First-principles data

1. gas-phase dissociative ionization e⁻ + Nb(O)H(OiPr)2 → NbO(OiPr)2 + H⁺ + 2 e⁻: r²SCAN-D4//ωB97X-D3(BJ) (remark: not checked against measurements) thermochemical threshold Eth(0 K) 16.72 eV
2. Ru(0001) surface with a (2×2) overlayer of O in hcp hollows at 0.25 ML coverage, band of the symmetric C-H stretch of CH3 bonded to Al (one mode per cell) at the reacting site after the step AlMe3 → AlMe2* + Me*, in-plane cell area of 1.0 nm²: DFT (PBEsol) (remark: such values missed their lab check in r2SCAN+rVV10; the product may have lower forms) harmonic frequency 2945 cm⁻¹
3. zirconium mononitride (ZrN) (Fm-3m), under [111] uniaxial tensile stress: r2SCAN meta-GGA length of the most stretched Zr–N bond at 12.5% tensile strain 2.351 angstrom, length of the most stretched Zr–N bond at 15% tensile strain 2.367 angstrom, length of the most stretched Zr–N bond at 17.5% tensile strain 2.385 angstrom
4. a free-standing (010) film of 6 cation layers cut from antipolar orthorhombic (Pbca) Hf0.5Zr0.5O2, indexed on a 10.0 × 5.2 × 5.1 Å cell, Hf and Zr in alternate planes, at +3% biaxial strain, bare: PBEsol on r²SCAN+rVV10 geometries (remark: not checked against measurements; it may have no barrier to the lower form; only metastable) abs(E_vac(top face) − E_vac(bottom face)) 0.03 eV